First-principles data

Crystal	System	Theory	Remark	Zn 1s BE shift (initial state only) vs. mean Zn BE of the defect-free film [eV]	Initial-state Zn 1s core-level shift (CLS) from the same atom's binding energy in the pristine structure [eV]
amorphous InGaZnO4 of low density (4.75 g/cm³)	Zn atom (bonded to 3 O and 1 H; to 4 O without the defect; 1.86 Å from the defect) at an O vacancy holding two H (charge 0; as two H on metals; the missing O was bonded to 1 In and 3 Zn; nearest metals Zn at 1.9 Å, In at 2.0 Å, Zn at 2.1 Å, Zn at 2.9 Å and Zn at 3.1 Å)	r2SCAN meta-GGA	not checked against measurements; a learned potential made the glass; with the core hole its sign may differ	0.16	0.56